| compound | symmetry | theory | volume [Å³/atom] |
|---|---|---|---|
| Zr2TeSe2 | C2/c | r²SCAN | 25 |